α-cristobalite SiO2(101) with a single-silanol density of 4.9 nm⁻², band of the antisymmetric Si-C stretch of CH3 bonded to Si (mixed with the rock of CH3 bonded to Si; one mode per cell) at the reacting site after the step O-H* + SiMe3(NMe2) → O-SiMe3* + HNMe2, cell area 1.6 nm²
functional: HSE06-D3(BJ)
remark: the product may have lower forms
mean bond length ⟨r⟩ of the stretching bonds: 1.862 angstrom